## Si(001)/SiO₂/HfO₂ stack, Si atom (bonded to 1 P at 2.31 Å and 3 Si at 2.35 to 2.37 Å; bonded to the added P; 1.8 Å into the Si from the Si/SiO2 interface at the channel's lower face) at a Si dangling bond (backed by two Si and one O) with P in place of the Si (charge 0; 0.4 Å into the Si from the Si/SiO2 interface at the channel's lower face) in a stack
r2SCAN ΔSCF on HSE06 geometries results
remark: atoms' shifts narrowly missed their lab check; one small model of the interface; the frozen core made Si's shifts 12% too large in test molecules
defect-induced shift in the Si 2p binding energy of the same atom: 0.27 eV

## Si₄O₅N₂/Si(001) stack, Si atom (bonded to 1 F at 1.60 Å and 3 Si at 2.32 to 2.34 Å; bonded to the added F; 1.1 Å into the Si from the interface) at a Si dangling bond (backed by three Si, a model of the Pb1 centre) with added F (charge 0; 0.4 Å into the Si from the interface) in a stack
r2SCAN ΔSCF on HSE06 geometries results
remark: atoms' shifts narrowly missed their lab check; one small model of the interface; the frozen core made Si's shifts 12% too large in test molecules
Si 2p core-level binding-energy shift ΔEB from the average peak position inside the pristine silicon: 0.98 eV

## SiO₂ on polar 4H-SiC surfaces, Si atom (bonded to 3 C at 1.90 to 1.96 Å and 1 Si at 2.49 Å; 1.9 Å from the defect's centre; 6.4 Å into the 4H-SiC from the interface at the C face (000-1) of 4H-SiC) at a C vacancy (charge -2; 6.4 Å into the 4H-SiC from the interface at the Si face (0001) of 4H-SiC) in a stack
PBEsol ΔSCF on HSE06 geometries results
remark: atoms' shifts narrowly missed their lab check; one small model of the interface; the frozen core made Si's shifts 12% too large in test molecules
Si 2p binding energy shift with respect to the average in the interior of defect-free 4H-SiC: -1.58 eV
initial-state (IS) core-level shift ΔEIS of Si 2p, with the mean binding energy inside defect-free 4H-SiC taken as zero: -1.22 eV
Si 2p CLS, final-state part (ref. mean line inside defect-free 4H-SiC): -0.36 eV